First-principles data

According to r²SCAN+rVV10, GaSe on SnSe2 has an E<sub>bind</sub> of 12.3 meV/Å², an interlayer distance of 3.58 angstrom and a dipole-induced potential step at the interface of -0.0467 eV.
At the r²SCAN+rVV10 level, a MgCl<sub>2</sub>/MoSeTe van der Waals heterostructure shows an E<sub>bind</sub> of 11.6 meV/Å², an interlayer distance of 3.70 angstrom and a dipole-induced potential step at the interface of -0.120 eV.
At the r²SCAN+rVV10 level, a BiOCl/In2Se3-oct van der Waals heterostructure shows an E<sub>bind</sub> of 11.5 meV/Å², an interlayer distance of 3.40 angstrom and a dipole-induced potential step at the interface of -0.0622 eV.
At the r²SCAN+rVV10 level, ZrSe3 on In2Se3-tet shows an E<sub>bind</sub> of 14.0 meV/Å², an interlayer distance of 3.52 angstrom and a dipole-induced potential step at the interface of -0.00410 eV.
According to r²SCAN+rVV10, a BiTeBr/In2Se3-oct van der Waals heterostructure has an E<sub>bind</sub> of 10.7 meV/Å², an interlayer distance of 3.42 angstrom and a dipole-induced potential step at the interface of -0.0494 eV.
At the r²SCAN+rVV10 level, a CF/SnS van der Waals heterostructure shows an E<sub>bind</sub> of 13.0 meV/Å² and an interlayer distance of 3.15 angstrom.
According to r²SCAN+rVV10, a LaOBr/BiITe van der Waals heterostructure has an E<sub>bind</sub> of 10.1 meV/Å², an interlayer distance of 3.63 angstrom and a dipole-induced potential step at the interface of -0.0633 eV.
According to r²SCAN+rVV10, a Sb<sub>2</sub>Te<sub>3</sub>/Bi<sub>2</sub>Te<sub>3</sub> van der Waals heterostructure has an E<sub>bind</sub> of 14.8 meV/Å², an interlayer distance of 3.56 angstrom and a dipole-induced potential step at the interface of -0.0243 eV.